First-principles data

1. AgCuSbTe3 [P21/m]: r2SCAN+rVV10 nearest neighbours (Cu–Cu) 2.50 Å, nearest neighbours (Cu–Te) 2.58 Å, nearest neighbours (Ag–Te) 2.82 Å, nearest neighbours (Cu–Sb) 2.90 Å, nearest neighbours (Sb–Te) 2.90 Å
2. NiPt$_{2}$ [P2$_{1}$/c, No. 14]: DFT-r2SCAN mean Bader basin volume (Ni) 10.2 Å³, mean Bader basin volume (Pt) 16.0 Å³
3. Yb$_{3}$AgO$_{6}$ [P$\bar{1}$, No. 2]: r2SCAN shifted to the HSE06 gap refractive index at 589 nm (at 32° from a) 2.19, refractive index at 589 nm (at 37° from c) 2.73, refractive index at 589 nm (at 34° from b) 3.01
4. La$_{3}$Ru$_{3}$Zn [P2$_{1}$/m, No. 11]: DFT-r2SCAN volume 22 Å³ per atom
5. HfCrC [P-62m]: r2SCAN + SOC magnetic anisotropy constant -0.56 MJ/m³, magnetic anisotropy energy -0.12 meV per magnetic atom, spin magnetisation 0.49 T
6. ScAlGe$_{2}$ [P4/mmm, No. 123]: DFT-r2SCAN permittivity at 633 nm (ε1) -17, permittivity at 633 nm (ε2) 23
7. Nb$_{6}$InSn [Pm$\bar{3}$, No. 200]: DFT-r2SCAN elastic constant (C11) 223 GPa, elastic constant (C12) 138 GPa, elastic constant (C44) 8.0 GPa
8. Y6Ni20P13 [P-6]: DFT-r2SCAN elastic constant (C11) 293 GPa, elastic constant (C12) 127 GPa, elastic constant (C13) 108 GPa, elastic constant (C33) 265 GPa, elastic constant (C44) 77.6 GPa
9. MgPt$_{3}$Zn$_{2}$ [P4/mmm, No. 123]: DFT-r2SCAN colour CIELAB (L*) 81, colour CIELAB (a*) 0.00, colour CIELAB (b*) 5, colour CIELAB (C*) 5
10. BaAg2GeAs [I4mm]: DFT-r2SCAN field gradient Vzz (Ge) 6.91 ×10²¹ V/m², field gradient's asymmetry (Ge) 0.00, quadrupole coupling size (Ge) 32.8 MHz, highest NQR line (Ge) 5.46 MHz, field gradient Vzz (As) 14.8 ×10²¹ V/m², field gradient's asymmetry (As) 0.00
11. Pd6Cu5Ag [Cmmm]: DFT-r2SCAN unscreened plasma energy of free electrons 6.42 eV, least unscreened plasma energy over polarisations 6.10 eV, plasmonic quality −ε1/ε2 at 633 nm 0.58, sunlight absorbed by an opaque piece 33 %, daylight through a 10 nm film 30 %, width of hyperbolic range 0.00 eV
12. KZnGaF$_{6}$ [Imma, No. 74]: DFT-HSE06 theoretical band gap 6.3 eV
13. KMgHBr$_{2}$ [P4/mmm, No. 123]: r2SCAN shifted to the HSE06 gap refractive index at long wavelengths 1.79, electronic permittivity 3.19, refractive index at 589 nm 1.82, birefringence at long wavelengths 0.055, birefringence at 589 nm 0.055, Abbe number 31
14. LaRuIrGa$_{2}$ [I$\bar{4}$m2, No. 119]: DFT-r2SCAN volume 19 Å³ per atom
15. TlAgI$_{2}$ [I4/mcm, No. 140]: r2SCAN shifted to the HSE06 gap + SOC theoretical onset above band gap 0.43 eV, onset of direct absorption at 10 per μm 3.04 eV, direct absorption at 589 nm 0.93 per μm, efficiency of an ideal solar cell 0.5 μm thick by direct absorption 17.3 %
16. Cs$_{2}$NaAcI$_{6}$ [Fm$\bar{3}$m, No. 225]: r2SCAN+rVV10 theoretical least direct gap 4.15 eV, theoretical band gap with spin-orbit coupling 3.90 eV
17. SrCaMnSe$_{3}$ [Pnma, No. 62]: r2SCAN+rVV10 electrons per atom (filled shells, Mn 3d) 5.4, band centre from the valence band top (filled shells, Mn 3d) -2.58 eV, electrons per atom (filled shells, Se 4p) 5.3, band centre from the valence band top (filled shells, Se 4p) -2.26 eV
18. Ca$_{2}$GaGe [Amm2, No. 38]: DFT-r2SCAN resistivity times mean free path along worst axis 125 ×10⁻¹⁶ Ω m²
19. GaAl$_{5}$ [Cmmm, No. 65]: DFT-r2SCAN colour CIELAB (L*) 96, colour CIELAB (a*) -1, colour CIELAB (b*) -1, colour CIELAB (C*) 1
20. VHBrCl$_{6}$ [P1, No. 1]: r2SCAN+rVV10 quadrupole coupling size (H) 0.160 MHz, highest NQR line (H) 0.121 MHz, field gradient Vzz (Br) 125 ×10²¹ V/m², field gradient's asymmetry (Br) 0.04, quadrupole coupling size (Br) 934 MHz, highest NQR line (Br) 467 MHz
21. ZrMo [P4/nmm]: DFT-r2SCAN absorption of a small sphere in water (400 to 700 nm) 11 μm²/μm³, absorption of a small sphere in water (700 to 1350 nm) 4.1 μm²/μm³
22. YSc2Ag [P4mm]: DFT-r2SCAN site moments (Y) 0.30 μB
23. Y$_{2}$Pd$_{4}$Ga$_{3}$Al [P$\bar{4}$m2, No. 115]: DFT-r2SCAN mean Bader basin volume (Y) 16.0 Å³, mean Bader basin volume (Pd) 23.1 Å³, mean Bader basin volume (Ga) 16.2 Å³, mean Bader basin volume (Al) 9.2 Å³
24. Ra2AmB6O12 [R-3]: DFT-r2SCAN nearest neighbours (B–O) 1.32 Å, nearest neighbours (Am–O) 2.52 Å, nearest neighbours (Ra–O) 2.87 Å